[r2SCAN] GaAs (F-43m), in shear on (001) along [110], other stresses relaxed: Ga-As bond length (most elongated bond of this type) under a shear strain of 0% = 2.455 angstrom, Ga-As bond length (most elongated bond of this type) under a shear strain of 1.4% = 2.463 angstrom, Ga-As bond length (most elongated bond of this type) under a shear strain of 3.5% = 2.475 angstrom, Ga-As bond length (most elongated bond of this type) under a shear strain of 7% = 2.497 angstrom, Ga-As bond length (most elongated bond of this type) under a shear strain of 10.5% = 2.522 angstrom, Ga-As bond length (most elongated bond of this type) under a shear strain of 14% = 2.549 angstrom